First-principles data

orthorhombic Co6CrMo2Zn3 (Cmmm) was studied in SevenNet-l3i5 (machine-learned potential), where its formation energy equals -0.01 eV per atom.
triclinic As4HgSr4Zn3 (P1) was studied in SOGGA11, where its formation energy equals -0.84 eV per atom.
Within r2SCAN, BaCuGe3 (I4mm) is found to have a formation energy of -0.37 eV per atom.
orthorhombic Ca2MgTe3 (Cmcm) was studied in r2SCAN, where its formation energy equals -1.50 eV per atom.